DFT results

According to DFT (r2SCAN), Ba$_{2}$TaNbO$_{6}$ [Fm-3m, No. 225] has an unscreened Drude plasma energy of 4.26 eV, a smallest eigenvalue of the unscreened plasma frequency tensor of 4.02 eV, a lowest bulk plasmon energy of 2.10 eV, a width of the transparent region above the plasmon frequency of 0.30 eV, a LSPR quality factor −ε′/ε″ (λ = 633 nm) of 0.82 and a total solar absorptance of an opaque surface of 44 %. According to DFT (r2SCAN), Ba2AgAl3Sn4 [P-4m2] has a minimum Al–Sn interatomic distance of 2.72 Å, a minimum Ag–Sn interatomic distance of 2.87 Å and a minimum Ba–Ag interatomic distance of 3.66 Å.